Computed values

DFT-r2SCAN run on TaRuCu₂ [Pmmn, #59] finished: volume per atom = 13.6 Å3/atom
PET-MAD-S 1.6+D3(BJ) (machine-learned potential) run on C₂₀H₁₄N₂S₆ [P2₁/c, #14], under an applied pressure of 3 GPa (remark: without LO-TO splitting) finished: maximum zone-center phonon frequency (no LO-TO splitting) = 3207 cm⁻¹